Computed values

At the r²SCAN+rVV10 level, lead(II) oxide in Fmm2 shows a formation enthalpy of -1.2 eV/atom. Experiment gives PbO (phase not stated) a formation enthalpy of -50.3 kcal/mol (298 K). At the r2SCAN meta-GGA level, FePt6Cu2 in P42/mnm shows a formation enthalpy of -0.2 eV/atom.